Ag23CdTcSb7O32 (C2) | r²SCANh (remark: the magnetic order is undecided) | maximum local magnetic moment 1.75 Bohr magnetons | magnetisation μ_0M 0.04 T
Fe2Rh3Zn (P-3m1) | r2SCAN | enthalpy of formation -0.36 eV per atom
CeThO4 (Fd-3m) | r2SCAN | incompressibility 194 GPa
Cs6K6Ge8Ta6Si4O45 (P3) | r2SCAN | magnetic moment per atom 0.00 Bohr magnetons per atom